1. bare amorphous Al2O3, surface Al atom (bonded to 3 O, and to Cl of the adsorbate; 0.2 Å below the adsorbate-free surface's top heavy atom) beside reacted TiCl4 (split into Cl3Ti (on Al and O) and Cl (on Al)), coverage 0.90 per nm²: PBEsol ΔSCF on r2SCAN+rVV10 geometries (remark: its lab check passed, but had no case like this; one small patch, and a learned potential made the glass; other products may be lower) XPS chemical shift of Al 2p3/2 from the substrate component 0.43 eV